{"compound": "unsupported (111) nanosheet comprising 5 cationic layers of m-Hf₀.₅Zr₀.₅O₂ (P21/c)", "system": "Hf and Zr in alternate planes, with 1 × (O replaced by 2 F) on each face per 49 Å² cell", "method": "one-shot HSE06 on r²SCAN+rVV10 orbitals and geometries", "remark": "this method missed its lab check; the k-mesh can miss a band edge", "ionisation energy (from the bulk band edge, face with the higher vacuum level) [eV]": 8.71, "ionisation energy (from the bulk band edge, face with the lower vacuum level) [eV]": 8.69}